First-principles data

According to hybrid DFT (HSE06), a pair made of interstitial H and F substituting for O in wurtzite beryllium oxide (in its lowest form at each charge) (remark: not checked against measurements) has a (-2/0) defect level above the top of the valence band of 8.54 eV, a pressure coefficient of the energy separation from the VBM up to the (0/-2) level of 23 meV/GPa and a pressure coefficient of the energy separation from the (0/-2) level up to the CBM of 27 meV/GPa.
According to DD-RSH-CAM, As on O's site in α-quartz SiO2 (P3221) (remark: an unsure finite-size correction; the carriers may be the host's own; a charge may not be stable; the host's gap may be too wide; this method missed its lab check) has a (+4/+5) defect level above the top of the valence band of 1.96 eV and a (+4/+5) defect level below the bottom of the conduction band of 8.97 eV.
According to DFT (r2SCAN), an Mo atom inserted into amorphous HfAl₂O₅ (mean over cells' lowest sites) (remark: not checked against measurements; a learned potential made the glass) has a (+3/+5) defect level above the top of the valence band of 1.66 eV, a (+2/+3) defect level above the top of the valence band of 2.70 eV and a (0/+2) defect level above the top of the valence band of 3.37 eV.
According to hybrid DFT (HSE06), a substitutional La dopant in germanium-I (remark: an unsure finite-size correction; spin-orbit coupling matters here, and is left out; less sure for a partly filled d or f shell; this method missed its lab check) has a (-1/+1) defect level above the top of the valence band of 0.40 eV and a (-1/+1) defect level below the bottom of the conduction band of 0.36 eV.
According to hybrid DFT (HSE06), C_ad on free-standing ML 2H-WS₂ (remark: the same atoms are lower as another defect; such values missed their lab check) has a (-1/0) defect level above the top of the valence band of 2.54 eV, a (-1/0) defect level below the bottom of the conduction band of -0.18 eV and a charge-state transition energy E(0/-1) on the absolute vacuum scale of -3.57 eV.
At the hybrid DFT (HSE06) level, free-standing hexagonal BN monolayer with one N atom replaced by Cl (remark: such values missed their lab check) shows a (-1/0) defect level above the top of the valence band of 5.41 eV and a charge-state transition energy E(0/-1) on the absolute vacuum scale of -1.16 eV.
At the hybrid DFT (HSE06) level, isolated F adatom on an unsupported 1T-SnSe₂ monolayer (remark: the defect holds the carrier little better than the perfect sheet does; the same atoms are lower as another defect; a charge is only barely stable; such values missed their lab check) shows a (+1/+2) defect level above the top of the valence band of 0.03 eV, a (+1/+2) defect level below the bottom of the conduction band of 1.49 eV and a charge-state transition energy E(+2/+1) on the absolute vacuum scale of -6.55 eV.
According to DD-RSH-CAM, Cr on Mo's site in 3R-MoS2 (R3m) (remark: less sure for a partly filled d or f shell; a charge may not be stable; this method missed its lab check) has a (-2/-1) defect level above the top of the valence band of 1.18 eV and a (-2/-1) defect level below the bottom of the conduction band of 0.20 eV.
According to hybrid DFT (HSE06), a pair made of P substituting for Si and P substituting for Ge in zinc-blende Si₀.₅Ge₀.₅ (an ordered alloy, in its lowest form at each charge) (remark: not checked against measurements) has a (0/+1) defect level above the top of the valence band of 0.49 eV, a pressure coefficient of the energy separation from the VBM up to the (+1/0) level of 10 meV/GPa and a pressure coefficient of the energy separation from the (+1/0) level up to the CBM of -27 meV/GPa.
According to r2SCAN with HSE06 band edges, interstitial N in B4 zinc oxide (remark: a lower state may be missing; the host's gap may be too narrow) has a (0/+1) defect level above the top of the valence band of 1.96 eV and a (0/+1) defect level below the bottom of the conduction band of 0.58 eV.
At the DD-RSH-CAM level, interstitial P in zinc-blende cadmium sulfide (remark: a lower state may be missing; a charge may not be stable; this method missed its lab check) shows a (+2/+3) defect level above the top of the valence band of 1.18 eV, a (+2/+3) defect level below the bottom of the conduction band of 1.50 eV, a (+1/+2) defect level above the top of the valence band of 1.27 eV and a (+1/+2) defect level below the bottom of the conduction band of 1.41 eV.
At the hybrid DFT (HSE06) level, Sb substituting for Zr in monoclinic zirconia (P2₁/c, No. 14) (in its lowest form at each charge) (remark: not checked against measurements) shows a (-1/+1) defect level above the top of the valence band of 3.21 eV, a pressure coefficient of the energy separation from the VBM up to the (+1/-1) level of 30 meV/GPa and a pressure coefficient of the energy separation from the (+1/-1) level up to the CBM of -33 meV/GPa.